Calculated properties

Task: estimate the HISS result for FeBr3 [R-3] (at 1 GPa).
Answer: total magnetic moment per atom 0.0 μB per atom

Q: What does vdW-DF2 give for AlB2-type chromium diboride [P6/mmm]?
A: The total magnetic moment per atom is 0.4 μB per atom.

Q: What does TM give for Mg2Co2Ga [Immm] (on the lattice of Mg2Pd2Ga)?
A: The total magnetic moment per atom is 0.3 μB per atom.

Q: What does PBEsol+SOC give for hexagonal PrNi5 [P6/mmm] (+0.8% biaxial strain in the (0001) plane) (remark: doubtful)?
A: The total magnetic moment per atom is 0.0 μB per atom.

Q: What does GGA-PBEsol give for tetragonal Pt2CoNi9 [P4/mmm] (on the lattice of Mn2CoNi9)?
A: The total magnetic moment per atom is 0.7 μB per atom.

Q: What does DFT-LDA give for tetragonal Pt2CoAl4 [P4/mmm]?
A: The total magnetic moment per atom is 0.1 μB per atom.

Q: What does r2SCAN+SOC give for monoclinic TiCr2S6 [C2/m] (-1.5% uniaxial strain along [010])?
A: The total magnetic moment per atom is 0.5 μB per atom.

Q: What does GGA-PBEsol give for hexagonal Mo2CrN [P63/mmc]?
A: The total magnetic moment per atom is 0.3 μB per atom.